DFT results

Calculations on Sn2InSbSe5 (Cm) with PET-OMat-S (machine-learned potential) yield an energy of mixing from Sn2Sb2Se5 and Sn2In2Se5 in the Cm structure of 4.051 meV/atom.